Computed values

* NiIrF6 (R-3): DFT (r2SCAN) shear modulus 31 GPa, Young's modulus 76 GPa
* Ag₃BiSe₄ (P2₁/c, no. 14): r2SCAN+rVV10 volume 24.1 Å³ per atom
* KGd(CO₃)₂ (100) (Pmc2₁, no. 26): DFT (r2SCAN) surface energy 0.59 J/m²
* K2NiF4-type Ba₂RuO₄, neutral O-site vacancy (VO): r2SCAN with the RPA's correction energy of a vacancy of O with the RPA's correction 3.78 eV
* Pt₃B (112̄0) (P6₃22, no. 182): DFT (r2SCAN) surface energy 1.44 J/m²
* HgZn₃Se₄ (P4̄3m, no. 215): HSE06 with spin-orbit coupling where it matters, averaged at 300 K, over all directions mean hole mass in HSE06 0.70 mₑ
* BiMg₂O₄ (Fd3̄m, no. 227): r2SCAN, harmonic lowest optical phonon at Γ (negative if imaginary) by r2SCAN 97 cm⁻¹, highest phonon at Γ without the LO shift by r2SCAN 625 cm⁻¹, lowest phonon among the waves that double the cell (negative if imaginary) by r2SCAN 68 cm⁻¹, most imaginary phonon (negative, or 0 if there is none) by r2SCAN 0 cm⁻¹, top of the phonon spectrum by r2SCAN 625 cm⁻¹, mean phonon frequency by r2SCAN 327 cm⁻¹
* B1 VC (100), slab: large: the study of adsorption in HSE06+D4 (starting from r2SCAN's structures) adsorption energy of O by HSE06+D4 0.66 eV